Computed values

Task: estimate the optB88-vdW result for the point defect S_N (next to 1 Al and 3 Ga) in Al1 Ga3 N2 P2 in P3m1, no. 156 (doped with 25% sulfur).
Answer: calculated electronic gap between occupied and empty levels 0.000 eV

Q: What does PBE+D3(BJ) give for InGaPSb in R3m (under -0.75% of biaxial strain in the (0001) plane (on the ordered crystal's own axes))?
A: The calculated electronic gap between occupied and empty levels is 0.048 eV.